Calculated properties

With rev-vdW-DF2, we obtain for Hg5Te2I2 (space group C2/m) a formation enthalpy of -0.09 eV atom⁻¹.